crystal; space group; theory; net magnetization [μB per atom]
Ca3RuO6; R-3; r²SCAN; 0.20
Cd4ZnTe5; I-4; r2SCAN+rVV10; 0.00
Zn2Sn3Sb2O13; P-1; r²SCAN; 0.00
YHfNbO6; P2/c; r²SCAN; 0.00
Ta2MoC3; C2/m; r²SCAN; 0.00
SrCa2Al2N4; Pnna; r²SCAN; 0.00
ScAl31N32; P-43m; r²SCAN; 0.00
BaAlSi; P2_13; r²SCAN; 0.00